Se<sub>3</sub>Ti<sub>2</sub> (space group No. 9)
functional: r2SCAN
theoretical electronic band gap: 0.00 eV

Co<sub>2</sub>Ga<sub>8</sub>Mn (space group No. 65)
functional: r2SCAN
theoretical electronic band gap: 0.00 eV

Tb₂Au₂Sn (space group No. 127)
functional: HSE06
remark: 4f levels left out
theoretical electronic band gap: 0.00 eV

CuMnO<sub>8</sub>P<sub>2</sub> (space group No. 11)
functional: r2SCAN+U
theoretical electronic band gap: 0.00 eV